## V₂OF₅ (space group P1)
r²SCAN+U results
mean atomic volume: 12.6 Å³/atom